Simulation summary

* (100)-oriented ScHfOs2 surface in Fm-3m: r2SCAN surface energy σ 2.88 J/m2
* Bi7WAs8S24 in P1: r2SCAN+rVV10 formation enthalpy -0.25 eV per atom